Calculated properties

r2SCAN+rVV10 run on Hg3(BH4)2Te2 (I213) (remark: with spin-orbit coupling) finished: decomposition energy (negative if stable) = 113 meV/atom
r²SCAN run on Hf2Ga2N (P1) finished: decomposition energy (negative if stable) = 64 meV/atom, cohesion energy = 5.64 eV/atom, N(E_F) = 0.29 per eV per atom
HSE06 run on CaMgRe2O6 (Pmc21) (remark: with spin-orbit coupling) finished: decomposition energy (negative if stable) = 93 meV/atom
r²SCAN run on Mn2ZnAs2 (P42/nmc, No. 137) finished: decomposition energy (negative if stable) = 5 meV/atom
r2SCAN+U run on Ni7Fe22O40 (P2, No. 3) finished: decomposition energy (negative if stable) = 23 meV/atom
r2SCAN+rVV10 run on PtMoO5 (P-1, No. 2) finished: decomposition energy (negative if stable) = 22 meV/atom
r²SCAN run on MgAu2Al (Fm-3m, No. 225) (remark: with spin-orbit coupling) finished: decomposition energy (negative if stable) = 59 meV/atom
r²SCAN run on Ta2Ni8Cu2Zn5Al3 (R3m, No. 160) finished: decomposition energy (negative if stable) = 28 meV/atom, N(E_F) = 0.43 per eV per atom
r2SCAN+rVV10 run on LaSc2NbS6 (P21/c, No. 14) finished: decomposition energy (negative if stable) = 75 meV/atom, cohesion energy = 5.83 eV/atom
r²SCAN run on Ga2Ge7 (P-3m1, No. 164) finished: decomposition energy (negative if stable) = 22 meV/atom, N(E_F) = 0.10 per eV per atom
r²SCAN run on CuCr4VS8 (F-43m, No. 216) finished: decomposition energy (negative if stable) = 9 meV/atom
r²SCAN run on Cu5Si3 (P21/m) finished: decomposition energy (negative if stable) = 51 meV/atom
r²SCAN run on MgHf3Mo (P3, No. 143) finished: decomposition energy (negative if stable) = 26 meV/atom, N(E_F) = 0.56 per eV per atom
r²SCAN run on VW (Pm-3m, No. 221) finished: decomposition energy (negative if stable) = 3 meV/atom, N(E_F) = 0.86 per eV per atom
r²SCAN run on Co4Ni8Zn3Ga (Pm-3m) finished: decomposition energy (negative if stable) = 88 meV/atom, N(E_F) = 0.57 per eV per atom
r²SCAN run on GaTi2SiN5 (P21/c) finished: decomposition energy (negative if stable) = 64 meV/atom
r2SCAN+rVV10 run on Ba6Si2OS (P21/c, No. 14) finished: decomposition energy (negative if stable) = 52 meV/atom
r²SCAN run on ZrFeSn2 (Pmma, No. 51) finished: decomposition energy (negative if stable) = 24 meV/atom, N(E_F) = 0.37 per eV per atom
r²SCAN run on thorium(IV) carbide (ThC) (C2/m, No. 12) (remark: with spin-orbit coupling) finished: decomposition energy (negative if stable) = 55 meV/atom
r2SCAN+rVV10 run on ZnGaSi2P4 (C2) finished: decomposition energy (negative if stable) = 30 meV/atom, cohesion energy = 3.91 eV/atom
r2SCAN+rVV10 run on MoSi2O7 (P21) finished: decomposition energy (negative if stable) = 20 meV/atom, cohesion energy = 6.21 eV/atom
r2SCAN+rVV10 run on V3PdSb3 (P3112, No. 151) finished: decomposition energy (negative if stable) = 30 meV/atom, N(E_F) = 0.35 per eV per atom
r2SCAN+rVV10 run on NbPd3Te3 (P21/m, No. 11) finished: decomposition energy (negative if stable) = 50 meV/atom, cohesion energy = 4.36 eV/atom, N(E_F) = 0.48 per eV per atom
r²SCAN run on Fe7Co8Sb (Pm-3m) (remark: with spin-orbit coupling) finished: decomposition energy (negative if stable) = 61 meV/atom